Calculations on the (100) surface plane of Fe<sub>3</sub>Ni<sub>2</sub> [Pmna] (8.0 Å thick film) with r²SCAN yield an E<sub>vac</sub> − E<sub>F</sub> of 4.8 eV.

With DD-r2SCANH, we obtain for a neutral Zn-site vacancy in ZnSi<sub>3</sub>O<sub>7</sub> [Cc] (44 atoms per supercell) (remark: doubtful) a calculated max. energy gap near E<sub>F</sub> of 3.278 eV.

With r²SCAN, we obtain for a vanadium-on-Mo substitution in Hg<sub>2</sub>Mo<sub>2</sub>O<sub>7</sub> [P2/c] (1/8 substitution) an average bond length at the dopant site (4 nearest neighbors) of 1.769 Å.

Calculations on PdNiAuIn [Pmmm] with r²SCAN yield an a of 3.782 Å, a length of lattice vector b of 4.013 Å and a lattice parameter c of 4.101 Å.

With HSE06, we obtain for the (100) surface of CaScTaIr2 [I-4m2] (4.3 Å film) an E<sub>vac</sub> − E<sub>F</sub> of 3.3 eV.

With PBEsol, we obtain for the (11-20) surface plane of InCuGa<sub>2</sub>O<sub>4</sub> [P-6m2] (4.5 Å thick film) an EA of 4.2 eV.

Calculations on Y<sub>3</sub>MnAl<sub>3</sub>Ge<sub>2</sub> [P-62m] with PBEsol+DMFT yield a maximum PM-phase persistent d-shell moment of 2.154 μ_B and a largest instantaneous d-shell moment m<sub>inst</sub> of 2.692 μ_B.

With PBEsol, we obtain for an In-on-Zn substitution (site 2 of 5) in Y<sub>2</sub>AuZn<sub>7</sub> [C222] (1/21 substitution) a D(E) averaged from about 0.4 eV below to about 0.4 eV above E<sub>F</sub> of 0.515 states/eV per atom.

With PBEsol, we obtain for Ag<sub>2</sub>MnSiS<sub>4</sub> [I-42m] a formation energy of -0.4 eV/atom.

Calculations on a Mg-on-Sc substitution (site 2 of 3) in Sc<sub>5</sub>PtAu<sub>4</sub> [P4/mmm] (1/20 substitution) with r²SCAN yield a D(E) averaged from about 0.4 eV below to about 0.4 eV above E<sub>F</sub> of 0.669 states/eV per atom.

With PBEsol, we obtain for the (11-20) surface plane of RbGdO<sub>2</sub> [R-3m] (3.5 Å thick film) a largest local spin magnetic moment μ<sub>spin</sub> of 6.770 μ_B.

Calculations on the (110) surface plane of half-Heusler ZrPdGe (6.5 Å thick film) with HSE06 yield a calculated energy band gap of 0.0 eV.

With HISS, we obtain for a B-on-N substitution (next to 5 Sc and 1 Ti) in Sc<sub>2</sub>TiN<sub>3</sub> [I4/mmm] (1/15 substitution) a D(E) averaged from about 0.4 eV below to about 0.4 eV above E<sub>F</sub> of 0.116 states/eV per atom.

Calculations on a sheet of SnTeS4 [P2/m] (2 layers) with r2SCAN+D3(BJ) yield an EA of 5.1 eV.

With PET-MAD-S 1.6 (machine-learned potential), we obtain for Ca2AgAu3Ge2S4Se4 [P2] a cell volume per atom of 25 Å³/atom.

Calculations on the (11-20) surface of MgCd3STe3 [R3m] (11.2 Å film) with HSE06 yield an ionization energy of 6.0 eV.

With HSE06, we obtain for a Zn-on-Cu substitution in La<sub>2</sub>AuCu<sub>2</sub> [P4/mbm] (1/12 substitution) a D(E) averaged from about 0.4 eV below to about 0.4 eV above E<sub>F</sub> of 0.651 states/eV per atom.

Calculations on Cs<sub>2</sub>SnBrClI<sub>2</sub> [C2/m] with PBEsol yield a calculated energy band gap of 1.1 eV.

Calculations on a Mg-on-Ag substitution in Ag<sub>2</sub>GeS<sub>3</sub> [Cm] (1/12 substitution) with PET-OMat-S (machine-learned potential) yield a ΔE<sub>sub</sub> of -2.0 eV.

Calculations on Sr<sub>3</sub>Si<sub>5</sub> [P31m] with r²SCAN yield an a of 7.192 Å and a lattice parameter c of 4.549 Å.

With MEAM (force field), we obtain for ZrAg<sub>4</sub> [I4/m] (remark: doubtful: it relaxed to a cell whose proportions differ from the given one's by over 8%) a cell volume per atom of 18 Å³/atom.

Calculations on Cd<sub>3</sub>Hg<sub>2</sub>S<sub>5</sub> [Imm2] with HLE17 yield an electron band mass of 0.16 m₀.

With PET-OMAD-S (machine-learned potential), we obtain for a Te-on-Bi substitution in indium monobismuthide [P6<sub>3</sub>mc] (1/18 substitution) a ΔE<sub>sub</sub> of -0.7 eV.

With optB88-vdW, we obtain for Rh<sub>3</sub>Mg<sub>2</sub>In [P4/mmm] a D(E) averaged from about 0.4 eV below to about 0.4 eV above E<sub>F</sub> of 0.486 states/eV per atom.

Calculations on VNi<sub>2</sub>Ga [Fm-3m] with PBEsol yield a formation energy of -0.3 eV/atom.

With HSE06, we obtain for the (11-20) surface plane of La<sub>2</sub>CoSi [R3m] (6.1 Å thick film) an E<sub>vac</sub> − E<sub>F</sub> of 2.8 eV.

Calculations on the (110) surface plane of CuGe<sub>3</sub>As<sub>4</sub> [Pmn2<sub>1</sub>] (10.4 Å thick film) with HSE06 yield a calculated energy band gap of 0.5 eV.

Calculations on a two-dimensional crystal of V<sub>2</sub>CdBr<sub>6</sub> [C2/m] (layer count 2) with r2SCAN+D3(BJ)-ATM (remark: not the ground state) yield a cleaving energy of 0.2 J/m2.

With r²SCAN, we obtain for Ca2ZnNAs [P21/m] a mean Ca–neighbor distance (2 nearest neighbors) of 2.472 Å.

Calculations on neutral antisite Pt on the Ge sublattice in NbPtGe [P-6m2] (vs. pure elements, 36 atoms/cell) with rev-vdW-DF2 (remark: doubtful: it includes the strain energy of another functional's geometry) yield a defect formation energy of -1.0 eV.

Calculations on the (11-20) surface of Ge2HfTiO6 [R3m] (5.6 Å film) with HISS yield an ionization energy of 7.0 eV.

Calculations on a (100) film of Hf4Se (about 8 Å thick, with Zr for the outermost Hf) with HSE06 yield a D(E) averaged from about 0.2 eV below to about 0.2 eV above E<sub>F</sub> of 0.749 states/eV per atom.